{"compound": "tetragonal PbBi₂S₂Te₂", "space_group": "I-4m2, no. 119", "method": "rSCAN", "remark": "doubtful: it includes the strain energy of another functional's geometry", "energy of formation [eV per atom]": -0.19}
{"compound": "monoclinic WO₂", "space_group": "P2₁/c, no. 14", "method": "GGA-PBEsol", "energy of formation [eV per atom]": -1.72, "expt.": "formation enthalpy = -570 kJ/mol (298 K)"}